{"formula": "AlB2-type VB2", "sg": "P6/mmm", "case": "Co substituting for V, 25% Co", "xc": "r2SCAN", "lattice constant a [Å]": 2.984, "lattice constant c [Å]": 3.019, "mean distance from the doped site to its 12 nearest neighbours [Å]": 2.312, "change in volume per atom [%]": 0.036}
{"formula": "MgPd4PtGe", "sg": "P4/mmm", "xc": "r2SCAN", "lattice constant a [Å]": 3.984, "lattice constant c [Å]": 6.961, "density [g/cm³]": 10.79, "mean distance to the nearest neighbour [Å]": 2.582, "mean distance from Mg to its 12 nearest neighbours [Å]": 2.815}
{"formula": "CsGeSb", "sg": "Cmc2_1", "xc": "HSE06", "lattice constant a [Å]": 4.243, "lattice constant b [Å]": 7.323, "lattice constant c [Å]": 14.06, "density [g/cm³]": 4.977, "mean distance to the nearest neighbour [Å]": 3.076, "mean distance from Ge to its 3 nearest neighbours [Å]": 2.758}
{"formula": "V2Ta4Si5", "sg": "C2/c", "xc": "r2SCAN", "lattice constant a [Å]": 9.264, "lattice constant b [Å]": 16.36, "lattice constant c [Å]": 4.957}
{"formula": "CuRh4Sr2Sb3", "sg": "C222", "case": "Pt_Rh defect (site 1 of 3), substituted fraction x = 1/12", "xc": "PBEsol", "lattice constant a [Å]": 6.135, "lattice constant b [Å]": 6.121, "lattice constant c [Å]": 10.90, "mean distance from the doped site to its 4 nearest neighbours [Å]": 2.665, "change in volume per atom [%]": 0.340}
{"formula": "MnCr4AgSe8", "sg": "I-4m2", "case": "Sb_Se defect (next to 3 Cr and 1 Mn), substituted fraction x = 1/16", "xc": "r2SCAN", "lattice constant a [Å]": 7.563, "lattice constant c [Å]": 10.70, "mean distance from the doped site to its 4 nearest neighbours [Å]": 2.726, "change in volume per atom [%]": 1.038}
{"formula": "In2PdSc", "sg": "C2/m", "xc": "r2SCAN", "lattice constant a [Å]": 6.388, "lattice constant b [Å]": 6.406, "lattice constant c [Å]": 8.524}
{"formula": "GaIn5N4Sb2", "sg": "Cm", "xc": "r2SCAN", "lattice constant a [Å]": 14.52, "lattice constant b [Å]": 3.803, "lattice constant c [Å]": 8.881, "β of the conventional cell [°]": 104.3}
{"formula": "A15 IrCr3", "case": "In_Ir defect, substituted fraction x = 1/8", "xc": "r2SCAN", "lattice constant a [Å]": 4.630, "mean distance from the doped site to its 12 nearest neighbours [Å]": 2.678, "change in volume per atom [%]": 1.627}
{"formula": "GaRhYCa", "sg": "Amm2", "xc": "r2SCAN", "lattice constant a [Å]": 4.041, "lattice constant b [Å]": 4.099, "lattice constant c [Å]": 11.23, "density [g/cm³]": 5.386, "mean distance to the nearest neighbour [Å]": 2.769, "shortest distance between two atoms [Å]": 2.534}
{"formula": "CdI2-type SiS2", "measured": "SiS2 (orthorhombic, Ibam): density = 2.04 g/cm³", "xc": "r²SCAN+D3(BJ)", "lattice constant a [Å]": 3.275, "lattice constant c [Å]": 5.848, "density [g/cm³]": 2.819, "mean distance to the nearest neighbour [Å]": 2.301, "mean distance from Si to its 6 nearest neighbours [Å]": 2.301}
{"formula": "AlInScY", "sg": "P4mm", "case": "Ga_In defect, substituted fraction x = 1/8", "xc": "r2SCAN", "lattice constant a [Å]": 3.556, "lattice constant c [Å]": 7.149, "mean distance from the doped site to its 14 nearest neighbours [Å]": 3.289, "change in volume per atom [%]": -0.942}
{"formula": "Ga2Te5", "sg": "I4/m", "case": "Si substituting for Te (4-fold site), 1 in 20", "xc": "r2SCAN", "lattice constant a [Å]": 8.093, "lattice constant c [Å]": 6.903, "mean distance from the doped site to its 4 nearest neighbours [Å]": 2.910, "change in volume per atom [%]": -1.477}
{"formula": "AlPtHf", "sg": "P-62c", "case": "Ni_Pt defect (9-fold site), substituted fraction x = 1/12", "xc": "r2SCAN", "lattice constant a [Å]": 7.081, "lattice constant c [Å]": 7.133, "mean distance from the doped site to its 9 nearest neighbours [Å]": 2.585, "change in volume per atom [%]": -0.943}
{"formula": "Au6AgSn5", "sg": "Pm", "xc": "r2SCAN", "remark": "doubtful: the cells may differ in a second way, such as a distortion that only some of them made, so their differences needn't come from the stated change", "lattice constant a [Å]": 4.223, "lattice constant b [Å]": 5.678, "lattice constant c [Å]": 11.32}
{"formula": "fluorite-type PtSn2", "sg": "Fm-3m", "case": "Al substituting for Sn, 1 in 16", "xc": "r2SCAN", "lattice constant a [Å]": 6.442, "mean distance from the doped site to its 4 nearest neighbours [Å]": 2.692, "change in volume per atom [%]": -1.929}
{"formula": "AlScGe", "sg": "I4/mmm", "xc": "PBEsol", "lattice constant a [Å]": 3.926, "lattice constant c [Å]": 13.68}
{"formula": "2H-NbS2", "case": "Br_S defect, dopant: Br, 25%", "xc": "r²SCAN+rVV10", "lattice constant a [Å]": 3.355, "lattice constant c [Å]": 12.33, "mean distance from the doped site to its 3 nearest neighbours [Å]": 2.653, "change in volume per atom [%]": 3.401}
{"formula": "Al2TiLa3O9", "sg": "Cmmm", "xc": "r2SCAN", "lattice constant a [Å]": 5.410, "lattice constant b [Å]": 16.27, "lattice constant c [Å]": 3.867}
{"formula": "Ca2BiAsO6", "sg": "Cmc21", "case": "Ti substituting for Bi, 1 in 4", "xc": "HSE06", "lattice constant a [Å]": 8.923, "lattice constant b [Å]": 12.01, "lattice constant c [Å]": 5.505, "mean distance from the doped site to its 4 nearest neighbours [Å]": 1.941, "change in volume per atom [%]": -1.066}
{"formula": "Mn", "sg": "I-43m", "case": "Cu substituting for Mn (site 1 of 4), 1 in 29", "xc": "PBEsol", "lattice constant a [Å]": 8.498, "mean distance from the doped site to its 16 nearest neighbours [Å]": 2.644, "change in volume per atom [%]": 0.418}
{"formula": "FeLa2LiO6", "sg": "R-3", "case": "Cu_Fe defect, substituted fraction x = 1/4", "xc": "r2SCAN", "remark": "not the ground state", "lattice constant a [Å]": 5.445, "lattice constant c [Å]": 13.09, "mean distance from the doped site to its 6 nearest neighbours [Å]": 1.854, "change in volume per atom [%]": -0.109}
{"formula": "CoTi2", "case": "thin film exposing the (001) face, ~10 Å thick ({100} of the parent cubic lattice)", "xc": "PBEsol", "lattice constant a [Å]": 2.953, "mean distance to the nearest neighbour [Å]": 2.501, "height between the outermost atoms [Å]": 7.538}
{"formula": "NiPd4Co5", "sg": "P3m1", "xc": "r2SCAN", "lattice constant a [Å]": 2.639, "lattice constant c [Å]": 20.98}